Crystal; Symmetry; Case; Method; Remark; Result
2H-tungsten(IV) selenide; -; Pt_W center; DD-RSH-CAM; "spin-orbit coupling matters here, and is left out; less sure for a partly filled d or f shell"; "E(0/-) - E_VBM 0.75 eV; E_CBM - E(0/-) 0.76 eV"
F adatom on a freestanding InSe monolayer; -; -; dielectric-dependent range-separated hybrid r²SCAN; "the same atoms are lower as another defect; such values missed their lab check"; "E(+/0) - E_VBM 1.67 eV; E_CBM - E(+/0) 1.51 eV; ε(+1/0) vs. vacuum -5.28 eV; E(0/-) - E_VBM 1.82 eV; E_CBM - E(0/-) 1.36 eV; ε(0/-1) vs. vacuum -5.12 eV"
C (carbon); Fd-3m; V_C-Ge_C, charge-state-specific ground-state geometry; DD-r²SCAN; -; "E(0/-) - E_VBM 2.06 eV; d(ET − EV)/dp, 0/-1 level 1 meV/GPa; pressure coefficient of the (0/-1) transition level relative to the conduction band, as depth below the CBM 5 meV/GPa"
W adatom on freestanding monolayer 2H-WS2 under 2% biaxial tensile strain; -; -; r²SCAN+rVV10; "the same atoms are lower as another defect; such values missed their lab check"; "E(+/0) - E_VBM 0.20 eV; E_CBM - E(+/0) 1.28 eV; ε(+1/0) vs. vacuum -5.62 eV; E(0/-) - E_VBM 1.55 eV; E_CBM - E(0/-) -0.08 eV; ε(0/-1) vs. vacuum -4.27 eV"
diamond-cubic germanium; -; As_i center; HSE06; "an unsure finite-size correction; a lower state may be missing; spin-orbit coupling matters here, and is left out; this method missed its lab check"; "E(+/-) - E_VBM 0.43 eV; E_CBM - E(+/-) 0.33 eV"
α-SnO; P4/nmm; Y on Sn's site; HSE06 + a hydrogenic model with r²SCAN's band mass; "an unsure finite-size correction; this method missed its lab check"; "E(+/0) - E_VBM 0.33 eV; E_CBM - E(+/0) 0.01 eV"
interstitial Ca in a-C:H (36 at.% H); -; average of the lowest-energy sites of the cells; r²SCAN+rVV10 on r²SCAN geometries; "not checked against measurements; the glass is a bond-switching model; charge or spin leaves the guest in some cells; an electronic state is unsure"; E(+/0) - E_VBM 1.46 eV
α-aluminium oxide; R-3c; Na_Al center, charge-state-specific ground-state geometry; HSE06; not checked against measurements; "E(0/-) - E_VBM 1.18 eV; d(ET − EV)/dp, 0/-1 level -1 meV/GPa; pressure coefficient of the (0/-1) transition level relative to the conduction band, as depth below the CBM 53 meV/GPa"
monoclinic HfO2; P21/c; Y on Hf's site, net spin 1 μB at charge 0 and 0 μB at charge -1; HISS; "the same atoms are lower as another defect; the host itself traps this carrier about as well; this method missed its lab check"; "E(0/-) - E_VBM 1.01 eV; E_CBM - E(0/-) 5.56 eV"
cubic yttrium(III) oxide; -; V_O center, total magnetization (μB): 0 for q = +2, 1 for q = +1; HISS; this method missed its lab check; "E(2+/+) - E_VBM 3.60 eV; E_CBM - E(2+/+) 2.83 eV"
monoclinic ZrO2; P21/c; interstitial N; r²SCAN with HSE06 band edges; "a lower state may be missing; a charge may not be stable; the host's gap may be too narrow"; "E(+/0) - E_VBM 2.39 eV; E_CBM - E(+/0) 2.82 eV; E(0/-) - E_VBM 2.52 eV; E_CBM - E(0/-) 2.69 eV"
niobium atom replacing zirconium in a free-standing 1T-ZrSe2 monolayer; -; -; HSE06; "depends on the cell's size; such values missed their lab check"; "E(-/2-) - E_VBM 1.40 eV; E_CBM - E(-/2-) -0.20 eV; ε(-1/-2) vs. vacuum -4.78 eV"
rutile GeO2; P42/mnm; interstitial Cl; G0W0 from r²SCAN + r²SCAN relaxation energies; "a lower state may be missing; a charge may not be stable; the host's gap may be too narrow; not converged with the cell's size; not checked against measurements"; E(2+/+) - E_VBM 0.82 eV
diamond cubic Si; Fd-3m; C on Si's site next to a vacancy of Si, in its lowest form at each charge; HSE06; the spin is unsure; "E(+/0) - E_VBM 0.21 eV; d(ET − EV)/dp, +1/0 level -36 meV/GPa; pressure coefficient of the (+1/0) transition level relative to the conduction band, as depth below the CBM 19 meV/GPa"
monoclinic As2Se3; P21/c; interstitial Ti; r²SCAN+rVV10 with HSE06 band edges; "a lower state may be missing; less sure for a partly filled d or f shell"; "E(3+/2+) - E_VBM 0.48 eV; E_CBM - E(3+/2+) 1.51 eV; E(2+/0) - E_VBM 0.81 eV; E_CBM - E(2+/0) 1.19 eV; E(0/2-) - E_VBM 1.50 eV; E_CBM - E(0/2-) 0.50 eV"
quartz (silicon dioxide); P3221; Se_O center, total spin moment of 2 μB in the +2 charge state and 1 μB in the +1 charge state, with a metastable structure in the +2 charge state; r2SCAN; this method missed its lab check; "E(2+/+) - E_VBM 0.16 eV; E_CBM - E(2+/+) 6.45 eV"
α-aluminum trifluoride; R-3c; N_i center; DD-RSH-CAM; "a lower state may be missing; the guest may have taken a host atom's site; the host's gap may be too wide; this method missed its lab check"; "E(-/3-) - E_VBM 12.10 eV; E_CBM - E(-/3-) 3.42 eV"
Ge on S's site in free-standing monolayer 1T-SnS2; -; -; dielectric-dependent range-separated hybrid r²SCAN; such values missed their lab check; "E(-/2-) - E_VBM 3.22 eV; E_CBM - E(-/2-) 0.36 eV; ε(-1/-2) vs. vacuum -4.80 eV"
3R-molybdenum(IV) sulfide; R3m; Ta_Mo center; HSE06 + a hydrogenic model with r²SCAN's band mass; "spin-orbit coupling matters here, and is left out; less sure for a partly filled d or f shell; this method missed its lab check"; "E(0/-) - E_VBM 0.08 eV; E_CBM - E(0/-) 1.25 eV"
alpha-Si3N4; P31c; K on Si's site, on the 6c site with 4 N neighbours at a mean 1.74 Å; G0W0 from r²SCAN + r²SCAN relaxation energies; "an unsure finite-size correction; the host's gap may be too narrow; not converged with the cell's size; not checked against measurements"; E(2-/3-) - E_VBM 3.68 eV
trigonal Te; P3121; Cl on Te's site; DD-RSH-CAM; "an unsure finite-size correction; spin-orbit coupling matters here, and is left out; a charge may not be stable; this method missed its lab check"; "E(+/0) - E_VBM 0.28 eV; E_CBM - E(+/0) 0.16 eV; E(0/-) - E_VBM 0.31 eV; E_CBM - E(0/-) 0.13 eV"
wurtzite ZnO; P63mc; Cu on Zn's site next to interstitial H, in its lowest form at each charge; DD-r²SCAN; not checked against measurements; "E(+/0) - E_VBM 2.30 eV; d(ET − EV)/dp, +1/0 level -9 meV/GPa; pressure coefficient of the (+1/0) transition level relative to the conduction band, as depth below the CBM 25 meV/GPa"
In3AlAs4; P-43m; Zr_In center, alloy with an ordered atomic arrangement; DD-RSH-CAM + a hydrogenic model with r²SCAN's band mass; "spin-orbit coupling matters here, and is left out; less sure for a partly filled d or f shell; this method missed its lab check"; "E(+/0) - E_VBM 1.15 eV; E_CBM - E(+/0) 0.00 eV"
F-for-Se substitution in a suspended 2H Janus WSSe monolayer; -; -; rev-vdW-DF2; such values missed their lab check; "E(+/0) - E_VBM 0.79 eV; E_CBM - E(+/0) 0.95 eV; ε(+1/0) vs. vacuum -4.85 eV; E(0/-) - E_VBM 1.56 eV; E_CBM - E(0/-) 0.18 eV; ε(0/-1) vs. vacuum -4.08 eV"